1. CsSnS3 (P-1), start: r²SCAN: GW (G₀W₀@r2SCAN) calculated band gap 3.42 eV [measured: band gap = 2.44 eV (triclinic)]
2. Dy2Pd4Ga3 (Cmce): r2SCAN formation energy from the elements -0.90 eV atom⁻¹
3. Hf5ZrN3 (C2/m): r2SCAN formation energy from the elements -1.35 eV atom⁻¹
4. TiZn2Ge(111) (P4/mmm), sites: 1: RPA, on RPBE's structures adsorption energy ΔE_ads of H at the random-phase approximation (RPA) level -0.50 eV, adsorption energy ΔE_ads of N at the random-phase approximation (RPA) level -0.68 eV, E_ads(H) − E_ads(N) (RPA) 0.18 eV
5. K9Y3Si12O32F2(011) (P-1): r2SCAN (remark: with the NH3 split) NH3 adsorption energy (ΔE_ads) at a cationic metal or metalloid center -2.84 eV
6. CoCd4Zn3Sn8Sb16 (I-4): r2SCAN+rVV10 density 5.76 g cm⁻³, E_coh per atom 2.77 eV atom⁻¹, N(E_F) 0.023 per eV per atom
7. Zr8C3N2 (C2/m), interstitial Zn (Zn(i)): r2SCAN binding energy of a single interstitial Zn atom -1.86 eV, single-Zn insertion potential -0.93 V, relaxation volume of one Zn interstitial 15.5 Å^3, total magnetic moment of the cell with one extra Zn atom relative to the pristine cell 0.00 μ_B
8. CsSrP (P4/nmm): an optimally tuned hybrid (PBE-based, with a spin-orbit correction) calculated band gap indirectness (E_dir − E_g) from the optimally tuned hybrid 0.17 eV